DFT results

monoclinic InZn3Eu2 (space group Cm) by hybrid DFT (HSE06) → density of states N(E) averaged over approximately EF ± 0.4 eV 0.498 states/eV per atom, electron spin polarization in an energy window around EF 3.81 %, maximum local spin moment 7.030 μB, enthalpy of mixing ΔH_mix from the Imma end members EuIn2 and EuZn2 -6.749 meV atom⁻¹
orthorhombic TiSrBa5O8 (space group Immm) by SevenNet-l3i5+D3(BJ) (machine-learned potential) → formation enthalpy -2.7 eV/atom
hexagonal VMo3S6Se2 (space group P-6m2), chlorine atom occupying a sulfur lattice site (site 2 of 3), on 1 of 18 sublattice sites by rVV10 → cell length a 3.253 angstrom, lattice parameter c 25.02 angstrom, average distance from the impurity site to the 3 nearest atoms 2.560 angstrom, relative variation of the volume per atom 0.057 %
orthorhombic SnGa4Pd3Ba2 (space group C222), strontium atom occupying a barium lattice site, on 1 of 6 sublattice sites by DFT (PBEsol) → cell length a 6.214 angstrom, lattice constant b 6.338 angstrom, lattice parameter c 10.83 angstrom, average distance from the impurity site to the 17 nearest atoms 3.471 angstrom, relative variation of the volume per atom -1.042 %